{"compound": "magnesium sulfate", "space_group": "Pmn2₁, orthorhombic", "system": "lithium substitutional on magnesium, 1 in 4", "method": "HSE", "net μ_spin per cell [μB]": 1, "max. atomic spin moment m_s [μB]": 0.531}
{"compound": "tetragonal barium tungstate", "system": "ruthenium substitutional on tungsten, 1 in 4", "method": "r²SCAN+rVV10", "net μ_spin per cell [μB]": 2, "max. atomic spin moment m_s [μB]": 0.927}
{"compound": "palladium silver fluoride PdAg₂F₅", "space_group": "P1̄, triclinic", "system": "neutral palladium monovacancy, 32-atom cell", "method": "GGA-PBEsol", "net μ_spin per cell [μB]": 0.001, "max. atomic spin moment m_s [μB]": 0.453}
{"compound": "CoCuIn2", "space_group": "P6/mmm", "system": "neutral Cu-on-In antisite (next to 6 Co), 36-atom cell", "method": "r²SCAN+rVV10", "remark": "doubtful", "net μ_spin per cell [μB]": 13.59}
{"compound": "SrCaAl4O8", "space_group": "Imm2", "system": "N substituting for O (site 1 of 3), 1 in 24", "method": "r²SCAN+D3(BJ)", "net μ_spin per cell [μB]": 1, "max. atomic spin moment m_s [μB]": 0.637}
{"compound": "palmierite-type strontium orthovanadate", "system": "lutetium substitutional on strontium (10-fold site), 1 in 6", "method": "r²SCAN", "net μ_spin per cell [μB]": 1, "max. atomic spin moment m_s [μB]": 0.730}
{"compound": "BaSiO3", "space_group": "P212121", "system": "Ga substituting for Si, 1 in 8", "method": "r²SCAN", "net μ_spin per cell [μB]": 1, "max. atomic spin moment m_s [μB]": 0.597}
{"compound": "A15 Nb₃Ir", "system": "manganese substitutional on niobium, 1 in 24", "method": "GGA-PBEsol", "remark": "doubtful", "net μ_spin per cell [μB]": 1.967}
{"compound": "α-Ga2O3", "space_group": "R-3c", "system": "Ni substituting for Ga, 1 in 28", "method": "DFT-LDA", "net μ_spin per cell [μB]": 1, "max. atomic spin moment m_s [μB]": 0.737}
{"compound": "cadmium tin phosphide chalcopyrite", "system": "rhenium substitutional on cadmium, 1 in 10", "method": "DD-PBE0", "remark": "doubtful", "net μ_spin per cell [μB]": 0.999}
{"compound": "strontium bismuth oxide SrBiO₃", "space_group": "R3, rhombohedral", "system": "neutral lithium interstitial, 30-atom cell", "method": "GGA-PBEsol", "net μ_spin per cell [μB]": 1, "max. atomic spin moment m_s [μB]": 0.167}
{"compound": "Sr4Ti3O10", "space_group": "I4/mmm", "system": "Y substituting for Sr (9-fold site), 25% Y", "method": "BLYP", "remark": "doubtful", "net μ_spin per cell [μB]": 0.307, "max. atomic spin moment m_s [μB]": 0.135}
{"compound": "ScNiNO", "space_group": "Pmmm, orthorhombic", "system": "neutral nitrogen monovacancy, 32-atom cell", "method": "HSE", "net μ_spin per cell [μB]": 0.335, "max. atomic spin moment m_s [μB]": 1.630}
{"compound": "2H-gallium phosphide", "system": "nickel substitutional on gallium, 1 in 18", "method": "HSE06+SOC", "remark": "doubtful", "net μ_spin per cell [μB]": 2.996, "max. atomic spin moment m_s [μB]": 1.228}
{"compound": "chalcopyrite CdGeP2", "space_group": "I-42d", "system": "V substituting for Cd, 25% V", "method": "DFT-LDA", "net μ_spin per cell [μB]": 3, "max. atomic spin moment m_s [μB]": 2.715}
{"compound": "GeBi2Se4", "space_group": "R-3m", "system": "Ti substituting for Bi, 1 in 8", "method": "DFT-LDA", "remark": "doubtful: the moment doesn't fit the electron count, so bands are partly filled on this k-mesh", "net μ_spin per cell [μB]": 0.773, "max. atomic spin moment m_s [μB]": 0.617}
{"compound": "ilmenite lithium niobate", "system": "tellurium substitutional on niobium, 1 in 8", "method": "DFT-LDA", "net μ_spin per cell [μB]": 0.999, "max. atomic spin moment m_s [μB]": 0.166}
{"compound": "tantalum niobium oxide TaNbO₅", "space_group": "C2, monoclinic", "system": "fluorine substitutional on oxygen (site 1 of 6), 1 in 30", "method": "r²SCAN+D3(BJ)-ATM", "net μ_spin per cell [μB]": 1, "max. atomic spin moment m_s [μB]": 0.320}
{"compound": "calcium platinum oxide Ca₂PtO₄", "space_group": "Cmmm, orthorhombic", "system": "nitrogen substitutional on oxygen (4-fold site), 1 in 16", "method": "r²SCAN+D3(BJ)", "net μ_spin per cell [μB]": 1, "max. atomic spin moment m_s [μB]": 0.548}
{"compound": "In₃AlPSb₃", "space_group": "Pmm2, orthorhombic", "system": "neutral native phosphorus interstitial, 32-atom cell", "method": "r²SCAN", "net μ_spin per cell [μB]": 1, "max. atomic spin moment m_s [μB]": 0.217}
{"compound": "chalcopyrite silver gallium sulfide", "space_group": "I4̄2d, tetragonal", "system": "tellurium substitutional on gallium, 1 in 8", "method": "r²SCAN+rVV10", "net μ_spin per cell [μB]": 1, "max. atomic spin moment m_s [μB]": 0.250}
{"compound": "LaBiAl2O6", "space_group": "R3", "system": "Sn substituting for Bi, 1 in 4", "method": "r²SCAN", "net μ_spin per cell [μB]": 1, "max. atomic spin moment m_s [μB]": 0.234}
{"compound": "Sr4OCl6", "space_group": "P63mc", "system": "neutral Cl vacancy (4-fold site), 44-atom cell", "method": "DFT-LDA", "remark": "doubtful: a missing or small moment may come from starting with too little spin, or none", "net μ_spin per cell [μB]": 0.000, "max. atomic spin moment m_s [μB]": 0.000}
{"compound": "VCrPd₁₄ intermetallic", "space_group": "P4/mmm, tetragonal", "system": "neutral palladium monovacancy (site 2 of 5), 32-atom cell", "method": "r²SCAN", "remark": "doubtful", "net μ_spin per cell [μB]": 6.776}